DFT results

According to r2SCAN, Y2MgHfO6 in P2_1/c, monoclinic has a static k value of 22.
At the r2SCAN level, Ca2SnGeN4 in Pmn2_1, orthorhombic shows a most intense Raman peak of 300 cm-1, a % of total integrated Raman intensity in the dominant peak of 14, a Raman scattering efficiency S of the strongest mode of 240 ×10⁻⁹ per cm per sr, a Raman efficiency (total) of 1700 ×10⁻⁹ per cm per sr and a directionally averaged high-frequency permittivity of 5.54.